compound & space group & theory & remark & mixing enthalpy with respect to Fm-3m LiF and Fm-3m KF [meV atom⁻¹] \\
\hline
KLi$_{3}$F$_{4}$ (potassium lithium fluoride) & #221 & optB88-vdW & doubtful: the cell and its end members may not have kept one structure & 310.2 \\